First-principles data

| crystal | system | method | remark | result |
|---|---|---|---|---|
| gas-phase reaction Pt(acac)2 + NH3 → Pt(NH2)(acac) + Hacac | acac: acetylacetonato | r²SCAN-D4//PBE0-D3(BJ) | not checked against measurements | ΔH_rxn at 298 K 155.4 kJ/mol |
| gas-phase reaction TiH4 + H2S → TiH3(SH) + H2 | - | ωB97M-V//PBE0-D3(BJ) | not checked against measurements | ΔH_rxn at 298 K -131.2 kJ/mol; Gibbs energy change on reaction at 298 K and 1 bar -131 kJ/mol; Gibbs energy change on reaction at 500 K and 1 bar -131 kJ/mol; Gibbs energy change on reaction at 700 K and 1 bar -133 kJ/mol |
| the gas-phase oxidative addition IrCp(CO) + CH4 → IrH(CH3)Cp(CO) | - | PBE0-D3(BJ)//ωB97X-D3(BJ) | the same calculation in ωB97M-V missed its lab check on transition metals' reaction enthalpies; strong spin-orbit coupling is left out | Δ_rH(298 K) -158.0 kJ/mol |
| gas-phase reaction SiH3OCH(CH3)2 → SiH3OCHCH3 + CH3 | - | ωB97M-V//PBE0-D3(BJ) | not checked against measurements | Δ_rH(298 K) 363.2 kJ/mol |
| gas-phase ligand exchange Ni(CH2CHCH2)Cp + Al(CH3)3 → Ni(CH2CHCH2)(CH3) + Al(CH3)2Cp | - | PBE0-D3(BJ)//ωB97X-D3(BJ) | not checked against measurements | Δ_rH(298 K) 131.7 kJ/mol |
| gas-phase reaction MoO2Br2 + Si(CH3)(OSiH3)3 → MoO2(CH3)Br + SiBr(OSiH3)3 | second reactant: a molecular model of a methyl; surface modeled: a low-k organosilicate | r²SCAN-D4//ωB97X-D3(BJ) | not checked against measurements | Δ_rH(298 K) 47.3 kJ/mol |
| oxidative addition Ru(CO)₄(g) + CH₃CH₂I(g) → Ru(C₂H₅)I(CO)₄(g) | - | PW6B95-D3(BJ)//ωB97X-D3(BJ) | the same calculation in ωB97M-V missed its lab check on transition metals' reaction enthalpies | Δ_rH(298 K) -140.0 kJ/mol |
| gas-phase oxidative addition Ir(MeCp) + CH3OH → IrH(CH3O)(MeCp) | - | CCSD(T)//ωB97X-D3(BJ) | the same calculation in ωB97M-V missed its lab check on transition metals' reaction enthalpies; strong spin-orbit coupling is left out | Δ_rH(298 K) -290.9 kJ/mol |